First-principles data

Compound & Space group & Theory & Bulk modulus [GPa] \\
\hline
ordered Ba$_{1.5}$Sr$_{0.5}$GaSbO$_{6}$ & Pn-3m, #224 & r2SCAN meta-GGA & 162 \\